r²SCAN+U+rVV10 gives monoclinic MnNpCl5 (C2/c, #15) a calculated min. direct gap of 1.78 eV and a bandgap calculated with spin–orbit coupling (SOC) of 1.66 eV.
HSE06 hybrid DFT gives trigonal K2Tl4O7 (P-31m, #162) a calculated min. direct gap of 1.22 eV, a bandgap calculated with spin–orbit coupling (SOC) of 1.13 eV and a calculated smallest direct gap including spin–orbit coupling (SOC) of 1.18 eV.
r²SCAN+rVV10 gives BaCuCmTe3 (Cmcm) a calculated min. direct gap of 1.13 eV.
HSE06 hybrid DFT gives monoclinic CsCu2Sc3Te6 (C2/m, #12) a calculated min. direct gap of 1.04 eV, a bandgap calculated with spin–orbit coupling (SOC) of 0.47 eV and a calculated smallest direct gap including spin–orbit coupling (SOC) of 0.92 eV.
r2SCAN meta-GGA gives trigonal magnesium hexafluorosilicate (P-31c, #163) a calculated min. direct gap of 8.92 eV.
HSE06 hybrid DFT predicts that rhombohedral silver phosphate (R3c, #161) has a calculated min. direct gap of 2.18 eV and a bandgap calculated with spin–orbit coupling (SOC) of 2.01 eV.
HSE06 hybrid DFT predicts that rhombohedral La2GeI2 (R-3m, #166) has a calculated min. direct gap of 0.76 eV, a bandgap calculated with spin–orbit coupling (SOC) of 0.60 eV and a calculated smallest direct gap including spin–orbit coupling (SOC) of 0.74 eV.
HSE06 hybrid DFT gives TlRuO3 (R-3) a calculated min. direct gap of 1.12 eV.